{"compound": "wurtzite AlN", "system": "molybdenum incorporated on the aluminum sublattice, μ_tot(q = +3) = 0 μB, μ_tot(q = +2) = 1 μB", "method": "r²SCAN", "remark": "such values missed their lab check", "Franck–Condon energy E_FC in final charge state +3, from the ground-state geometry of initial charge state +2 [eV]": 0.69, "electron–phonon coupling strength (Huang–Rhys factor) in charge state +3, from the geometry of charge state +2": 9.6, "effective phonon energy ħΩ in charge state +3, along the +3/+2 configuration coordinate [meV]": 63, "Franck–Condon energy E_FC in final charge state +2, from the ground-state geometry of initial charge state +3 [eV]": 0.72, "electron–phonon coupling strength (Huang–Rhys factor) in charge state +2, from the geometry of charge state +3": 10, "effective phonon energy ħΩ in charge state +2, along the +3/+2 configuration coordinate [meV]": 62}
{"compound": "ferroelectric LiTaO3", "system": "hafnium incorporated on the tantalum sublattice, dopant-favourable growth limit, (Δμ_Hf, Δμ_Ta) = (-9.21, -8.51) eV with respect to the elements", "method": "r2SCAN with HSE06 band edges", "remark": "not checked against measurements", "defect formation energy of the +1 charge state for E_F at the valence band edge [eV]": 1.10}
{"compound": "polar orthorhombic (Pca21) Hf0.5Zr0.5O2 with Sr on 6.25% of the cation sites and compensating vacancies on 3.12% of the O sites", "system": "(111) film at +2% biaxial strain, one quasi-random Hf15Zr15Sr2O62 cell, lowest unconstrained path found for polarization reversal in 32 formula units", "method": "HSE06 on r2SCAN+rVV10 geometries", "remark": "not checked against measurements", "ferroelectric switching barrier [meV per formula unit]": 30.1}
{"compound": "amorphous In-Ga oxide (In:Ga = 1:1)", "system": "In atom (bonded to 5 O; 3.57 Å from the defect) at an O vacancy holding one H (charge +1; as H on metal; the missing O was bonded to 1 In and 2 Ga; nearest metals Ga at 1.9 Å, In at 2.3 Å, Ga at 2.8 Å, In at 3.5 Å and In at 3.6 Å)", "method": "r²SCAN", "remark": "such values missed their lab check, which had only other elements; a learned potential made the glass", "¹¹⁵In NMR quadrupolar coupling parameter C_Q [MHz]": 421, "η_Q": 0.18}
{"compound": "Y-substituted BaZrO3 perovskite (2 Y replacing Zr, 1 O vacancy, 8-f.u. cell)", "system": "most stable configuration found, fully relaxed cell, orthorhombic Pmm2", "method": "r2SCAN+rVV10", "remark": "not checked against measurements", "effective co-ordination number of zirconium": 6, "greatest distance of any Zr atom from its ideal site [Å]": 0.04, "mean Y–X distance (X = bonded atom) [Å]": 2.163, "shortest Y bond length [Å]": 2.060, "effective co-ordination number of yttrium": 4.9, "greatest distance of any Y atom from its ideal site [Å]": 0.08}
{"compound": "α-In2Se3-like Al2Te3 homobilayer in AcBbA BcCaB registry (bottom layer tetrahedral side up, top layer tetrahedral side down)", "system": "bottom-up stacking notation, uppercase anions", "method": "rev-vdW-DF2 with spin-orbit coupling", "remark": "not checked against measurements", "theoretical band-gap energy [eV]": 0.70}
{"compound": "gaseous Rh(C2H4)(CO)", "system": "name: carbonyl(ethylene)rhodium", "method": "binary-encounter-Bethe (BEB) theory on G0W0 levels//ωB97X-D3(BJ)", "remark": "not checked against measurements", "Maxwellian EII rate coefficient at kT_e = 2 eV [m³/s]": 9.3e-16, "Maxwellian EII rate coefficient at kT_e = 3 eV [m³/s]": 5.6e-15, "Maxwellian EII rate coefficient at kT_e = 5 eV [m³/s]": 2.9e-14, "Maxwellian EII rate coefficient at kT_e = 10 eV [m³/s]": 1.3e-13}
{"compound": "aqueous conversion of [WO2(H2PO4)2(OH)(H2O)]⁻ (distorted octahedral, singlet, ligand bound by 2 phosphoryl O, protonated at phosphoryl O ×4) to [WO(HPO4)(H2PO4)(OH)2]⁻ (octahedral, singlet, ligand bound by 3 phosphoryl O, protonated at phosphoryl O ×3)", "system": "balanced by liquid water; ligand, in any protonation state: phosphate", "method": "ωB97M-V/SMD//B3LYP-D4 with no outer waters", "remark": "not checked against measurements", "ΔG⦵ at 25 °C [kJ mol⁻¹]": 24.5}